Calculated properties

WTiC [Cmmm], on the lattice of HfTiC; PBEsol; DOS near E_F (about ±0.2 eV): 0.593 states/eV per atom; unscreened plasma energy averaged over polarisation directions: 3.665 eV; direction-averaged resistivity scaling figure of merit (ρ_0λ): 14.91 10⁻¹⁶ Ω m²